Compound	Symmetry	Functional	Electron effective mass [electron masses]
rhombohedral SrNa$_6$F$_8$	R$\bar{3}$, rhombohedral	GGA-PBEsol	0.56
rhombohedral Ga$_4$BAs$_5$	R3m, rhombohedral	HSE	0.12